Calculated properties

- Al5 Mo7 N14(201) surface in Cmcm: DFT-PBEsol specific surface energy 2.51 J m⁻²
- Be3 O12 Si3 Zn4(111) surface in P-43n: DFT-r2SCAN (remark: may be polar) specific surface energy 1.10 J m⁻²
- Cd7 Cu1 Mg23 S32 Tl1(010) surface in Cm: DFT-r2SCAN specific surface energy 0.60 J m⁻²
- In1 Se3 Tl2(010) surface in Ibam: r²SCAN+rVV10 specific surface energy 0.34 J m⁻²
- Li2 Mg1 O2(001) surface in P4_2/nmc: DFT-r2SCAN specific surface energy 0.93 J m⁻²
- In1 Pt1 Sn1(331) surface in F-43m: r²SCAN+rVV10 specific surface energy 1.11 J m⁻²
- La1 N1 O3 Si1 Sr1(010) surface in Pnma: DFT-r2SCAN specific surface energy 1.16 J m⁻²
- chalcopyrite-type LiPN2(102) surface: DFT-r2SCAN specific surface energy 2.46 J m⁻²
- Cu1 Ni1 Sb2(013) surface in Pmma, nonmagnetic calculation: DFT-r2SCAN specific surface energy 0.74 J m⁻²
- GaCrO4 in Cmcm, (011) surface: DFT-r2SCAN (remark: perhaps lowered by a distortion) specific surface energy 0.47 J m⁻²
- Mg3In4 in Cmmm, (150) surface: r²SCAN+rVV10 specific surface energy 0.69 J m⁻²
- Na2GaF5 in Cmcm, (010) surface: DFT-r2SCAN specific surface energy 0.39 J m⁻²
- Ga1 Ge1 Pd2(10-1) surface in P2_1/m: DFT-r2SCAN specific surface energy 1.26 J m⁻²
- HgAu2O(CO3) in P1, (010) surface: r²SCAN+rVV10 specific surface energy 0.52 J m⁻²
- Ag1 Hg1 O4 V1(101) surface in P2_1/c: DFT-r2SCAN specific surface energy 0.30 J m⁻²
- F5 Ga1 V1(10-1) surface in C2/c: r²SCAN+U specific surface energy 0.58 J m⁻²